[r2SCAN] SbPoCl (P6_3mc): r2SCAN gap without SOC = 0.57 eV